Computed values

C20H20CuN10O8 (P-1) by HSE06 hybrid DFT => calculated VBM–CBM gap 3.29 eV
Nb2O3 (R-3) by HSE06 hybrid DFT => calculated VBM–CBM gap 0.49 eV
La2MgZn4Ge3 (P-4m2) by r2SCAN meta-GGA => calculated VBM–CBM gap 0.00 eV
SrLa4Te5 (I4/mmm) by HSE06 hybrid DFT => calculated VBM–CBM gap 0.00 eV
UOBr4 (I4/m) by HSE06 hybrid DFT => calculated VBM–CBM gap 2.18 eV
NaCuCrTe3 (P21/m) by HSE06 hybrid DFT => calculated VBM–CBM gap 0.00 eV
YIrAl4Ge2 (R-3m) by r2SCAN meta-GGA => calculated VBM–CBM gap 0.00 eV
Pb2ZrTiO6 (P4mm) by GW (G0W0@r2SCAN) => calculated VBM–CBM gap 3.77 eV
CaPd2As2 (P4/mmm) by HSE06 hybrid DFT => calculated VBM–CBM gap 0.00 eV [experiment: CaPd2As2 (ThCr2Si2 type, collapsed tetragonal, I4/mmm): band gap = 0 eV (a metal, no gap)]
H2SO5 (Pbca) by HSE06 hybrid DFT => calculated VBM–CBM gap 7.26 eV
AcPu2N4 (Fd-3m) by r2SCAN meta-GGA => calculated VBM–CBM gap 0.00 eV
CaHfO3 (Cmcm) by HSE06 hybrid DFT => calculated VBM–CBM gap 5.66 eV
C13H12O6 (P21) by HSE06 hybrid DFT => calculated VBM–CBM gap 5.04 eV
Pt3Sn2Bi (Cmcm) by r2SCAN meta-GGA => calculated VBM–CBM gap 0.00 eV
C17H18N2O (P-1) by HSE06 hybrid DFT => calculated VBM–CBM gap 3.56 eV
Pd3VTe8 (C2/m) by r2SCAN+rVV10 => calculated VBM–CBM gap 0.00 eV
La2MnVS6 (P21/c) by HSE06 hybrid DFT => calculated VBM–CBM gap 0.67 eV
TmNiSi2 (Cmcm) by r2SCAN meta-GGA (remark: 4f levels left out) => calculated VBM–CBM gap 0.00 eV
KSrCu2F8 (I-4) by HSE06 hybrid DFT => calculated VBM–CBM gap 1.56 eV
HfIrPdAl (F-43m) by HSE06 hybrid DFT => calculated VBM–CBM gap 0.00 eV
RaAmTa2O7 (Immm) by HSE06 hybrid DFT => calculated VBM–CBM gap 0.00 eV
GaAl3P4 (P-43m) by GW (G0W0@r2SCAN) => calculated VBM–CBM gap 2.60 eV
CaNi2O(PO4)2 (Pnma) by HSE06 hybrid DFT => calculated VBM–CBM gap 0.00 eV
C17H38N4O3 (P1) by HSE06 hybrid DFT => calculated VBM–CBM gap 5.72 eV
Ba4LaCrTi4O15 (Cmmm) by HSE06 hybrid DFT => calculated VBM–CBM gap 2.93 eV
Cs3KTe2O8 (P-3m1) by HSE06 hybrid DFT => calculated VBM–CBM gap 4.91 eV
TmAgSn (P-62m) by HSE06 hybrid DFT (remark: 4f levels left out) => calculated VBM–CBM gap 0.00 eV
KAuI3 (P21/c) by HSE06 hybrid DFT => calculated VBM–CBM gap 0.85 eV
CaPd4Si12 (Im-3) by r2SCAN meta-GGA => calculated VBM–CBM gap 0.00 eV
KLiAg2Cl4 (I222) by HSE06 hybrid DFT => calculated VBM–CBM gap 2.72 eV
K2ThSe3 (C2/m) by r2SCAN+rVV10 => calculated VBM–CBM gap 3.01 eV
GdYS3 (Pnma) by HSE06 hybrid DFT => calculated VBM–CBM gap 1.56 eV